First-principles data

Formula, System, Theory, Remark, "Shortest In–O bond length, q = +2 [angstrom]", Displacement of In from the lattice site in charge state +2 [angstrom], "Shortest In–O bond length, q = +1 [angstrom]", Displacement of In from the lattice site in charge state +1 [angstrom]
rhombohedral perovskite LaAlO₃, indium incorporated on the lanthanum sublattice, r2SCAN meta-GGA, this charge state isn't settled, 2.22, 0.48, 2.25, 0.24